DFT results

## a-InGaO (In:Ga = 2:1), O atom (bonded to 2 In and 1 Ga at 1.83 to 2.20 Å), pristine structure from quench run 3
LAK on r²SCAN geometries results
remark: such values missed their lab check; a learned potential made the glass; the sign means little, as η is near 1
¹⁷O QCC (C_Q): -4.22 MHz